Relaxed structures from a DFT study of these cases:
- cleavage on the (010) plane of Ga2O3 (C2/m); β-gallia-type structure, axes b < c < a, β = 104°
- the (010) surface of Ga2O3 (C2/m); β-gallia-type structure, axes b < c < a, β = 104°, a cut that shares one atomic plane's atoms between the two sides, with Ga and O outermost on both sides

They can include metastable forms, forms that only their symmetry keeps from distorting, and reference structures, such as a clean host or a free molecule. Many lattices were held, and may come from another functional. Learned potentials proposed many of the starting structures, and made any amorphous part.

A slab (36 Ga and 54 O atoms), relaxed in r2SCAN with the first 30 atoms held:
90
Lattice="5.8178 0 0 2.8926 11.9196 0 0 0 24.7" pbc="T T F"
O 4.317 0.046 10.817
Ga 1.366 1.89 10.817
O 1.585 3.894 10.817
O 4.2 3.998 10.817
Ga 5.813 4.879 10.817
Ga 2.898 7.041 10.817
O 4.51 7.921 10.817
O 7.125 8.025 10.817
Ga 7.345 10.029 10.817
O 4.393 11.874 10.817
Ga 4.36 1.081 12.34
O 5.972 1.961 12.34
O 2.77 2.065 12.34
Ga 2.989 4.069 12.34
O 5.856 5.914 12.34
O 2.854 6.006 12.34
Ga 5.721 7.85 12.34
O 5.941 9.854 12.34
O 2.738 9.958 12.34
Ga 4.35 10.839 12.34
O 4.317 0.046 13.862
Ga 1.366 1.89 13.862
O 1.585 3.894 13.862
O 4.2 3.998 13.862
Ga 5.813 4.879 13.862
Ga 2.898 7.041 13.862
O 4.51 7.921 13.862
O 7.125 8.025 13.862
Ga 7.345 10.029 13.862
O 4.393 11.874 13.862
O 6.045 1.988 6.184
O 2.863 2.323 6.153
O 2.882 5.906 6.171
O 5.828 6.014 6.171
O 5.848 9.596 6.153
O 2.665 9.932 6.184
Ga 4.414 1.483 6.483
Ga 2.931 4.164 6.524
Ga 5.779 7.756 6.524
Ga 4.296 10.437 6.483
O 4.26 0.094 7.686
Ga 1.346 1.88 7.67
Ga 5.812 4.985 7.667
Ga 2.899 6.934 7.667
Ga 7.365 10.039 7.67
O 4.45 11.826 7.686
O 1.537 3.9 7.839
O 7.174 8.02 7.839
O 4.277 3.957 7.854
O 4.434 7.963 7.854
Ga 4.357 1.045 9.29
O 6 1.87 9.268
O 2.774 2.055 9.267
Ga 2.986 4.066 9.345
O 5.852 5.925 9.292
O 2.859 5.995 9.292
Ga 5.725 7.853 9.345
O 5.937 9.865 9.267
O 2.711 10.049 9.268
Ga 4.353 10.874 9.29
Ga 2.986 4.066 15.335
Ga 5.725 7.853 15.335
Ga 4.357 1.045 15.39
O 6 1.87 15.412
O 2.774 2.055 15.413
O 5.852 5.925 15.388
O 2.859 5.995 15.388
O 5.937 9.865 15.413
O 2.711 10.049 15.412
Ga 4.353 10.874 15.39
O 1.537 3.9 16.841
O 4.277 3.957 16.826
O 4.434 7.963 16.826
O 7.174 8.02 16.841
O 4.26 0.094 16.993
Ga 1.346 1.88 17.01
Ga 5.812 4.985 17.013
Ga 2.899 6.934 17.013
Ga 7.365 10.039 17.01
O 4.45 11.826 16.993
Ga 4.414 1.483 18.197
Ga 2.931 4.164 18.156
Ga 5.779 7.756 18.156
Ga 4.296 10.437 18.197
O 6.045 1.988 18.496
O 2.863 2.323 18.527
O 2.882 5.906 18.508
O 5.828 6.014 18.508
O 5.848 9.596 18.527
O 2.665 9.932 18.496

A slab (36 Ga and 54 O atoms), relaxed in r2SCAN with the first 20 atoms held:
90
Lattice="5.8178 0 0 2.8926 11.9196 0 0 0 26.2" pbc="T T F"
Ga 4.36 1.081 12.34
O 5.972 1.961 12.34
O 2.77 2.065 12.34
Ga 2.989 4.069 12.34
O 5.856 5.914 12.34
O 2.854 6.006 12.34
Ga 5.721 7.85 12.34
O 5.941 9.854 12.34
O 2.738 9.958 12.34
Ga 4.35 10.839 12.34
O 4.317 0.046 13.862
Ga 1.366 1.89 13.862
O 1.585 3.894 13.862
O 4.2 3.998 13.862
Ga 5.813 4.879 13.862
Ga 2.898 7.041 13.862
O 4.51 7.921 13.862
O 7.125 8.025 13.862
Ga 7.345 10.029 13.862
O 4.393 11.874 13.862
O 6.03 9.612 6.113
O 2.972 9.812 6.251
O 7.031 6.21 6.522
Ga 4.536 10.531 6.494
Ga 6.02 7.814 6.592
O 4.474 7.54 7.538
O 4.263 0.002 7.647
O 4.505 4.157 7.619
Ga 2.737 6.904 7.639
Ga 7.579 10.155 7.625
O 1.525 0.041 7.683
O 1.715 3.685 7.704
Ga 6.126 4.907 7.705
O 7.246 8.225 7.997
Ga 1.523 1.896 8.072
Ga 3.324 4.047 9.044
Ga 4.433 0.912 9.176
O 2.865 5.938 9.196
O 2.95 2.076 9.306
O 5.988 5.954 9.286
O 5.839 9.82 9.329
O 2.779 10.071 9.305
Ga 4.381 10.934 9.346
O 6.012 1.874 9.353
Ga 5.76 7.855 9.407
O 4.329 0.035 10.814
O 4.219 4.06 10.774
Ga 5.858 4.885 10.8
Ga 2.886 6.946 10.761
O 4.486 7.858 10.812
O 7.157 8.028 10.837
Ga 7.358 10.037 10.805
O 1.553 0.02 10.858
Ga 1.393 1.954 10.901
O 1.588 3.878 10.867
O 2.768 2.082 15.336
Ga 2.962 4.006 15.302
O 2.802 5.94 15.344
Ga 4.315 1.075 15.402
O 5.954 1.9 15.428
O 5.844 5.925 15.388
Ga 5.708 7.842 15.398
O 5.909 9.851 15.365
O 2.761 10.022 15.391
Ga 4.361 10.933 15.442
O 4.161 4.086 16.849
Ga 7.305 10.025 16.796
O 4.184 0.005 16.917
O 1.406 3.884 16.897
Ga 2.867 6.946 16.857
O 4.469 7.808 16.897
O 7.227 8.06 16.873
O 1.49 0.022 17.006
Ga 5.74 5.048 17.027
Ga 1.031 1.913 17.159
Ga 2.832 4.064 18.13
O 5.819 9.655 18.205
Ga 4.047 1.053 18.498
O 2.64 2.275 18.498
O 2.83 5.919 18.519
O 5.668 1.803 18.584
O 5.91 5.958 18.556
Ga 5.487 7.725 18.577
Ga 4.511 10.975 18.564
O 2.774 10.339 18.664
Ga 7.046 10.066 19.61
Ga 2.711 7.349 19.709
O 6.035 11.67 19.68
O 4.276 8.068 19.951
O 7.036 8.268 20.089

A slab (36 Ga and 54 O atoms), relaxed in r2SCAN with the first 20 atoms held:
90
Lattice="5.8178 0 0 2.8926 11.9196 0 0 0 26.2" pbc="T T F"
Ga 4.36 1.081 12.34
O 5.972 1.962 12.34
O 2.77 2.066 12.34
Ga 2.989 4.07 12.34
O 5.856 5.915 12.34
O 2.854 6.006 12.34
Ga 5.721 7.851 12.34
O 5.94 9.855 12.34
O 2.738 9.959 12.34
Ga 4.35 10.839 12.34
O 4.317 0.046 13.862
Ga 1.366 1.891 13.862
O 1.585 3.895 13.862
O 4.2 3.999 13.862
Ga 5.812 4.88 13.862
Ga 2.898 7.041 13.862
O 4.51 7.922 13.862
O 7.125 8.026 13.862
Ga 7.344 10.03 13.862
O 4.393 11.874 13.862
O 6.337 9.805 6.125
O 1.943 1.118 6.326
O 6.874 6.326 6.466
Ga 5.918 8.031 6.552
Ga 5.393 11.354 6.659
O 4.226 7.579 6.968
Ga 2.659 6.823 7.48
O 3.868 10.696 7.533
O 4.435 4.187 7.639
Ga 5.996 5.046 7.635
Ga 1.549 2.101 7.768
O 1.647 3.932 7.814
Ga 7.823 10.09 7.79
O 6.915 11.721 7.8
O 7.262 8.251 7.954
O 6.097 1.703 9.128
Ga 3.222 4.131 9.054
Ga 4.393 1.007 9.162
O 2.896 2.107 9.205
O 2.878 6.052 9.152
O 5.92 6.027 9.264
Ga 4.303 10.676 9.38
Ga 5.94 7.869 9.525
O 5.867 9.758 9.471
O 2.695 9.869 9.546
O 4.331 0.097 10.785
Ga 1.39 1.905 10.802
O 1.563 3.86 10.817
O 4.197 4.084 10.75
Ga 5.848 4.903 10.778
Ga 2.939 6.975 10.759
O 4.525 7.872 10.828
O 4.437 11.876 10.791
Ga 7.272 10.091 10.901
O 7.187 7.977 10.952
Ga 5.793 7.789 15.302
O 5.878 9.903 15.251
Ga 4.324 1.058 15.424
O 2.792 2.101 15.385
Ga 2.964 4.056 15.401
O 5.841 5.864 15.417
O 2.81 6.004 15.412
O 2.722 10.008 15.374
Ga 4.308 10.906 15.444
O 5.976 1.877 15.452
O 4.552 8.011 16.656
O 7.198 8.122 16.732
Ga 7.126 10.012 16.678
Ga 2.945 7.204 16.822
O 7.145 11.854 16.938
O 1.458 3.854 16.997
Ga 5.78 4.954 17.04
Ga 1.133 1.83 17.148
O 4.075 4.257 17.075
O 4.37 11.828 17.051
O 5.803 9.629 18.249
O 2.708 2.029 18.388
Ga 2.805 3.86 18.434
O 6.15 6.159 18.402
Ga 5.243 7.79 18.413
Ga 4.176 0.915 18.567
O 5.738 1.774 18.564
O 3.379 7.185 18.669
Ga 4.589 11.057 18.723
O 3.022 10.301 19.234
Ga 1.854 6.527 19.544
Ga 7.147 9.85 19.651
O 6.191 11.554 19.736
O 2.412 4.842 19.876
O 6.728 8.075 20.078

A slab (36 Ga and 54 O atoms), relaxed in r2SCAN with the first 20 atoms held:
90
Lattice="5.8178 0 0 2.8926 11.9196 0 0 0 26.2" pbc="T T F"
Ga 4.36 1.081 12.34
O 5.972 1.962 12.34
O 2.77 2.066 12.34
Ga 2.989 4.07 12.34
O 5.856 5.914 12.34
O 2.854 6.006 12.34
Ga 5.721 7.851 12.34
O 5.94 9.855 12.34
O 2.738 9.959 12.34
Ga 4.35 10.839 12.34
O 4.317 0.046 13.862
Ga 1.366 1.891 13.862
O 1.585 3.895 13.862
O 4.2 3.999 13.862
Ga 5.812 4.879 13.862
Ga 2.898 7.041 13.862
O 4.51 7.921 13.862
O 7.125 8.026 13.862
Ga 7.344 10.03 13.862
O 4.393 11.874 13.862
O 6.404 6.255 6.098
O 6.579 9.845 6.203
O 2.143 1.16 6.31
Ga 6.382 8 6.53
Ga 5.623 11.4 6.696
O 2.291 8.131 7.283
O 4.116 4.935 7.526
Ga 5.984 5.204 7.529
O 4.056 10.823 7.535
Ga 8.097 10.053 7.628
Ga 1.623 2.105 7.733
Ga 3.476 6.744 7.707
O 1.491 3.945 7.835
O 4.947 7.902 7.782
O 7.145 11.732 7.788
Ga 4.475 1.016 9.149
O 6.179 1.733 9.128
O 3.031 2.204 9.075
Ga 3.034 4.215 9.155
O 5.951 5.983 9.299
O 2.801 6.115 9.315
O 5.986 9.758 9.446
Ga 4.399 10.645 9.369
Ga 5.726 7.857 9.51
O 2.773 9.818 9.472
O 4.203 4.055 10.745
O 4.374 0.111 10.772
Ga 1.362 1.885 10.817
O 1.591 3.843 10.786
Ga 5.846 4.89 10.775
Ga 2.86 7.073 10.847
Ga 7.314 10.076 10.841
O 4.468 11.871 10.78
O 4.461 7.933 10.898
O 7.1 8.005 10.916
O 2.785 9.948 15.305
O 5.964 9.875 15.286
Ga 4.325 1.071 15.427
O 2.763 2.12 15.416
Ga 2.997 4.076 15.384
O 5.796 5.847 15.432
O 2.778 6.009 15.422
Ga 5.75 7.802 15.362
Ga 4.386 10.808 15.356
O 5.968 1.907 15.456
O 4.474 8.063 16.73
Ga 7.336 10.023 16.693
Ga 2.848 7.234 16.834
O 7.079 8.121 16.756
O 4.445 11.767 16.886
O 7.112 11.898 16.904
Ga 1.317 1.748 17.048
O 1.315 3.753 17.138
O 3.988 4.23 17.078
Ga 5.693 4.944 17.058
O 2.863 2.014 18.369
O 5.917 6.151 18.416
O 8.117 9.978 18.42
Ga 2.728 3.854 18.475
Ga 3.769 11.137 18.493
Ga 4.967 7.832 18.576
Ga 4.188 0.757 18.673
O 6.055 1.027 18.675
O 3.189 7.06 18.669
O 4.957 9.753 18.919
Ga 1.622 6.481 19.508
Ga 6.683 9.882 19.675
O 2.21 4.804 19.896
O 6.484 8.038 20.001
O 6.664 11.627 20.107
